Calculated properties

Task: estimate the PBE+D3(BJ) result for YNbSe2Te2 [#187].
Answer: formation energy -0.77 eV/atom

Q: What does HSE06@PBE give for Cd2ZnS2Se [#156] (+1.5% (0001) biaxial strain)?
A: The calculated band gap is 1.64 eV.

Q: What does PBE give for Pb2BiVO6 [#123] (remark: not the ground state)?
A: The total DOS at the Fermi energy is 0.089 states/eV per atom, the spin polarisation of the electronic states near the Fermi level is 40.10 % and the largest atomic spin magnetic moment is 1.083 μ_B.

Task: estimate the TPSS result for GaSbTe3 [R3m] (remark: doubtful: it includes the strain energy of another functional's geometry).
Answer: formation energy -0.13 eV/atom

Experiment gives unstrained CdAl2S4 (thiogallate, I-4) a = 5.564, c = 10.32 Å and a density of 3.06 g/cm³.
Q: What does PBEsol give for defect chalcopyrite cadmium aluminum sulfide [#82] (+1% (110) biaxial strain)?
A: The unit cell dimension c is 10.27 Å, the calculated density is 3.121 g/cm^3, the average nearest-neighbor distance is 2.305 Å, the distance from aluminum to the closest atom in its first coordination shell is 2.268 Å, the maximum first-shell bond length around aluminum is 2.275 Å and the strain along the (110) plane normal is -0.635 %.

Q: What does r2SCAN give for NiNbO4 [#13] (with the lattice vectors of FeNbO4)?
A: The average nearest-neighbor distance is 1.946 Å and the mean bond length between the Ni site and its 6 nearest neighbours is 1.992 Å.

Q: What does optB88-vdW give for SrSnO2 [#99] (remark: doubtful)?
A: The mh* (harmonic average over directions) is 0.717 m_e.

Task: estimate the bond-order (force field) result for Cd4SeTe3 [Pm].
Answer: volume per atom 32.3 A^3/atom

Task: estimate the LDA result for Zr2TiSe6 [#164].
Answer: electronic DOS in a window of about ±0.2 eV centered on the Fermi energy 0.478 states/eV per atom

Q: What does LDA give for TiSi3O8 [R-3m] (-1.5% biaxial strain in the (11-20) plane)?
A: The mh* (harmonic average over directions) is 1.450 m_e.

Task: estimate the PBEsol result for B1 lanthanum monobismuthide.
Answer: volume per atom 35.2 A^3/atom

Q: What does PBEsol give for LiRuIn2 [Fm-3m] (+3% biaxial strain in the (110) plane)?
A: The calculated density is 8.139 g/cm^3, the average nearest-neighbor distance is 2.768 Å, the distance from lithium to the closest atom in its first coordination shell is 2.764 Å, the maximum first-shell bond length around lithium is 2.874 Å and the strain along the (110) plane normal is -2.131 %.